The reaction O-AlMe2* + H2O → O-AlMe(OH)* + CH4 (co-reactant's ligand exchange; following O-H* + AlMe3 → O-AlMe2* + CH4; the grafted Al is bonded to one O and one OH of the surface) on SiO2(101) surface (α-cristobalite) bearing 4.9 OH/nm² as single silanols (cell cross-section 1.63 nm² parallel to the surface) was studied in r²SCAN+rVV10 (remark: not checked against measurements; includes a rearrangement after desorption), where its desorption energy of the gaseous product equals -0.32 eV.